According to vdW-DF-C09, a platinum dopant on a tin site in tetragonal O4 Sn2 Ti1 in P42/mbc (1-in-8 replacement) has a substitutional energy of 4.44 eV.
According to DFT (r2SCAN), Ta substituting for Mn in MnSn2 in I4/mcm (1 in 8) (remark: doubtful) has a substitutional energy of 0.25 eV.
According to hybrid DFT (HSE06), a tellurium dopant on a phosphorus site in trigonal As1 In4 N2 P1 in P3m1 (1-in-4 replacement) has a substitutional energy of 0.60 eV.
According to DFT-PBEsol, an aluminum dopant on a germanium site (next to 1 Ge, 4 Si, 1 V and 4 W) in tetragonal Ge3 Si3 V1 W2 in I4mm (1-in-12 replacement) has a substitutional energy of -0.21 eV.
According to hybrid DFT (HSE06), a lead dopant on an antimony site (site 2 of 2) in tetragonal La8 Sb5 Te1 in I-4 (1-in-10 replacement) has a substitutional energy of 1.27 eV.
According to hybrid DFT (HSE06), Ni substituting for Co in Ca2CoC2N2 in C2/c (1 in 4) (remark: doubtful: it includes the strain energy of another functional's geometry) has a substitutional energy of -0.14 eV.
According to hybrid DFT (HSE06), K substituting for La (next to 2 Ge and 1 In) in La4InGe in P21/m (1 in 16) (remark: doubtful: it includes the strain energy of another functional's geometry) has a substitutional energy of 1.63 eV.
According to r2SCAN-L, Ni substituting for Al (next to 9 Al and 5 Ru) in Ru2Al3 in I4/mmm (1 in 27) (remark: doubtful: it includes the strain energy of another functional's geometry) has a substitutional energy of 1.58 eV.
According to PET-OMat-S (machine-learned potential), an indium dopant on a tin site (next to 2 Ge and 2 Sn) in orthorhombic Ge4 Si1 Sn3 in Pmm2 (1-in-12 replacement) has a substitutional energy of 0.07 eV.
At the DFT (r2SCAN) level, a molybdenum dopant on a bismuth site in rhombohedral Ba2BiTaO6 (1-in-4 replacement) shows a substitutional energy of -1.39 eV.
At the PET-OMat-S (machine-learned potential) level, an iridium dopant on a cobalt site (site 1 of 2) in C14 NbCo2 (1-in-24 replacement) shows a substitutional energy of -0.57 eV.
According to DFT (r2SCAN), a fluorine dopant on a carbon site in trigonal Ti2C in R-3m (1-in-12 replacement) has a substitutional energy of -1.08 eV.
According to PET-OMat-S (machine-learned potential), an aluminum dopant on a germanium site (site 1 of 3) in orthorhombic Ge3 Si1 Sr4 in Pmm2 (1-in-12 replacement) has a substitutional energy of 0.77 eV.
According to PET-OMat-S (machine-learned potential), a cobalt dopant on a nickel site (5-fold site) in orthorhombic Ge3 Ni2 Sc1 in Fmmm (1-in-8 replacement) has a substitutional energy of 0.25 eV.
According to DFT (LDA), N substituting for O (site 2 of 3) in CsTaP2O8 in C2/m (1 in 24) (remark: doubtful: it includes the strain energy of another functional's geometry) has a substitutional energy of 5.43 eV.
At the DFT (LDA) level, a selenium dopant on a phosphorus site (site 3 of 4) in orthorhombic Ga7 In1 P8 in Amm2 (1-in-16 replacement) (remark: doubtful: it includes the strain energy of another functional's geometry) shows a substitutional energy of 0.65 eV.
According to PET-OMat-S (machine-learned potential), a ruthenium dopant on an iridium site in tetragonal Ir1 Mn1 Ti4 in P4/mmm (1-in-4 replacement) has a substitutional energy of 0.49 eV.
According to MS0, a tungsten dopant on a vanadium site in monoclinic Ag1 O7 Sc1 V2 in C2 (1-in-6 replacement) (remark: doubtful: it includes the strain energy of another functional's geometry) has a substitutional energy of 2.03 eV.
According to DFT-PBEsol, Si substituting for Ge in Ba4GeTeI2 in P2/m (1 in 4) has a substitutional energy of 0.53 eV.
At the PET-OMat-S (machine-learned potential) level, a sodium dopant on a zirconium site (site 1 of 2) in monoclinic C5 Ti1 Zr4 in C2/m (1-in-12 replacement) shows a substitutional energy of 6.60 eV.
At the MACE-MPA-0 (machine-learned potential) level, a manganese dopant on a chromium site in rhombohedral Cr1 H6 Na3 in R-3 (1-in-7 replacement) shows a substitutional energy of 0.01 eV.
At the r2SCAN+D3(BJ) level, an oxygen dopant on a sulfur site in tetragonal S1 Zr1 in P4/nmm (1-in-16 replacement) shows a substitutional energy of -0.73 eV.
At the DFT-PBEsol level, a cadmium dopant on a zinc site (site 1 of 2) in monoclinic As3 Sr2 Zn2 in C2/m (1-in-12 replacement) shows a substitutional energy of 0.18 eV.
At the r2SCAN+SOC level, a tantalum dopant on a niobium site (site 1 of 2) in monoclinic C5 Hf2 Nb3 in C2/m (1-in-9 replacement) (remark: doubtful: it includes the strain energy of another functional's geometry) shows a substitutional energy of -0.18 eV.
According to r2SCAN+rVV10, a lithium dopant on a silver site (site 7 of 8) in trigonal Ag8 Au1 In3 in P3m1 (1-in-32 replacement) (remark: doubtful: it includes the strain energy of another functional's geometry) has a substitutional energy of -0.48 eV.
At the hybrid DFT (HSE06) level, a magnesium dopant on an indium site (site 1 of 2) in trigonal Al1 As4 Ga1 In2 in P3m1 (1-in-8 replacement) shows a substitutional energy of 0.21 eV.
At the optPBE-vdW level, Si substituting for Pd in B2 PdCu in Pm-3m (1 in 16) (remark: doubtful: it includes the strain energy of another functional's geometry) shows a substitutional energy of -0.27 eV.
According to DFT (r2SCAN), an antimony dopant on a tellurium site (6-fold site) in orthorhombic La2 Mo1 O12 Te3 in Pnma (1-in-12 replacement) has a substitutional energy of 0.24 eV.
According to TM, a palladium dopant on an aluminum site in tetragonal Al2 Ni1 O4 in I41/amd (1-in-8 replacement) (remark: doubtful: it includes the strain energy of another functional's geometry) has a substitutional energy of 6.11 eV.
According to SevenNet-l3i5 (machine-learned potential), Co substituting for Pd (4-fold site) in YPd3Al2 in P63/mmc (1 in 24) has a substitutional energy of 1.11 eV.
At the DFT (r2SCAN) level, a bromine dopant on a selenium site in trigonal Hf1 Pt1 S2 Se2 in P-3m1 (1-in-8 replacement) (remark: doubtful: it includes the strain energy of another functional's geometry) shows a substitutional energy of 0.79 eV.
According to r2SCAN+SOC, a zinc dopant on a silver site in tetragonal Ag2 Ga1 Ge1 Sr1 in I4mm (1-in-10 replacement) (remark: doubtful: it includes the strain energy of another functional's geometry) has a substitutional energy of -0.26 eV.